tetragonal RbCmSe4 [P4/nbm, tetragonal]
functional: r2SCAN+rVV10
calculated smallest direct band-gap energy E_g,dir: 1.67 eV

orthorhombic U2NaO2Br6 [Immm, orthorhombic]
functional: r2SCAN+rVV10 shifted to the HSE06 gap
n (E ∥ a, λ = 589 nm): 1.98
refractive index n_b at 589 nm: 1.09
refractive index along the c axis at 589 nm: 2.00

rhombohedral Al7Pd2Sc3 [R-3m, rhombohedral]
functional: r²SCAN
plasma frequency: 4.08 eV
root-mean-square Fermi velocity: 4.89 ×10⁵ m/s
product of resistivity and mean free path: 15.2 ×10⁻¹⁶ Ω m²
ω_p,min: 2.89 eV
highest plasma frequency ω_p in any direction: 4.56 eV
product of resistivity and electron mean free path along the most favourable axis: 12.4 ×10⁻¹⁶ Ω m²

trigonal Al2Ga4Ag2Mg3 [P-3m1, trigonal]
functional: r²SCAN
real part ε_1 of the complex permittivity for 633 nm light: -8.1
ε_2 at 633 nm: 40

triclinic C15H15FN4O4 [P-1, triclinic]
functional: HSE
calculated smallest direct band-gap energy E_g,dir: 4.11 eV
calculated E_gap with SO coupling: 4.07 eV

rhombohedral Pd4Zr3 [R-3, rhombohedral]
functional: r²SCAN
⟨V_Bader⟩(Zr): 13.8 Å³
⟨V_Bader⟩(Pd): 21.2 Å³

monoclinic SmNd2Rb3O6 [C2/m, monoclinic]
functional: r²SCAN
remark: 4f levels left out
calculated smallest direct band-gap energy E_g,dir: 3.94 eV

HfZrBiAs [P-3m1]
functional: r²SCAN
interband part of Im ε(ω) at a photon energy of 0.5 eV: 57
interband part of Im ε(ω) at a photon energy of 0.75 eV: 42
interband part of Im ε(ω) at a photon energy of 1 eV: 33
interband part of Im ε(ω) at a photon energy of 1.25 eV: 28
interband part of Im ε(ω) at a photon energy of 1.5 eV: 20
interband part of Im ε(ω) at a photon energy of 2 eV: 16